First-principles data

With PBEsol+DMFT, we obtain for a neutral Co monovacancy in orthorhombic CoSeBr (Pmmn) (24-atom cell) a largest lasting moment of a d shell in the paramagnet of 0.313 μB and a largest instantaneous moment of a d shell of 1.415 μB. With HSE06, we obtain for neutral antisite Al on the Se sublattice in tetragonal copper aluminum selenide (P4₂/m) (32-atom cell) a calculated gap between filled and empty levels of 0.774 eV, a net spin moment of the cell of 1 μB and a largest spin moment on one atom of 0.080 μB. With PBEsol, we obtain for the (100) surface of CsCuSe (Cmcm) (10.9 Å film) an ionization potential of 2.25 eV. With r2SCAN, we obtain for a neutral Ag vacancy (next to 5 Ag and 7 Cu) in Ag3Cu4 (P1) (35-atom cell, Cu-rich) a formation energy of 1.20 eV. Calculations on Te at the Se position (site 3 of 3) in trigonal Mg₃Zn₅S₅Se₃ (P3m1) (1 in 12) with HSE06 yield a calculated widest gap near the Fermi level of 2.328 eV and a calculated gap between filled and empty levels of 2.328 eV. With HSE06, we obtain for a neutral Al-on-Co antisite (next to 7 Al and 1 Ti) in TiCo6Al5 (Cmmm) (36-atom cell) (remark: doubtful: the cells may be in different spin or electronic states, so their differences needn't come from the stated change) a density of states within about 0.4 eV of the Fermi level of 0.260 states/eV per atom. Calculations on a neutral Cu-on-In antisite in InCu3O2 (Pccm) (24-atom cell) with SOGGA11 yield a density of states within about 0.4 eV of the Fermi level of 0.217 states/eV per atom. With HSE03, we obtain for Ta at the W position in tetragonal sodium wolframate (I4₁/amd) (1 in 4) a calculated widest gap near the Fermi level of 5.293 eV, a calculated gap between filled and empty levels of 0.323 eV, a net spin moment of the cell of 1 μB and a largest spin moment on one atom of 0.234 μB. Calculations on a neutral Fe monovacancy in rhombohedral Fe-Co-Ga compound FeCo₄Ga₃ (R-3m) (32-atom cell, from the pure elements) with PET-OMat-S (machine-learned potential) yield a formation energy of 1.75 eV. With HSE06, we obtain for neutral interstitial Mn in trigonal manganese iron germanide (Mn₄FeGe₃) (P-31m) (32-atom cell, from the pure elements) (remark: doubtful: it includes the strain energy of another functional's geometry) a formation energy of 3.63 eV. With EAM (force field), we obtain for Ta5Mo4Co (P4/mmm) a volume of 16.3 Å³ per atom. Calculations on neutral antisite Ti on the Rh sublattice in rhombohedral Ti-Rh compound Ti₄Rh₃ (R-3) (28-atom cell) with TM yield a density of states within about 0.4 eV of the Fermi level of 1.024 states/eV per atom. Calculations on the (100) face of orthorhombic vanadium nickel silicide (VNiSi) (Pnma) (5.9 Å film) with PBEsol yield a mean distance to the nearest neighbour of 2.325 Å, a distance between the film's outermost nuclei of 5.563 Å and a shortest distance between two atoms of 2.254 Å. With HISS+SOC, we obtain for the (110) face of cubic Ba₂CaSeO₆ (Fm-3m) (8.7 Å film) (remark: doubtful: it includes the strain energy of another functional's geometry) a surface energy of 1.36 J/m². Calculations on a neutral Se monovacancy (site 1 of 4) in monoclinic Pt₂SSe₂Te (Pm) (24-atom cell, from the pure elements) with r2SCAN (remark: doubtful: it includes the strain energy of another functional's geometry) yield a formation energy of 1.95 eV. Calculations on SnTe3 (P4/nmm) with r2SCAN+SOC (remark: doubtful: it includes the strain energy of another functional's geometry) yield a formation energy of -0.07 eV per atom.